Simulation summary

GaN, complex formed by Ga-site Ge and Ga-site Li, charge +1, spin 1, about C1 symmetry, nucleus: Ga with 4 N at 1.93 to 1.95 Å, 1.95 Å from the atom with the most spin | PBEsol on HSE06 geometries (remark: the isotropic part lacks core polarization) | isotropic ⁶⁹Ga hyperfine coupling a: -36.0 MHz | axial ⁶⁹Ga hyperfine coupling b (A∥ = a + 2b): -0.97 MHz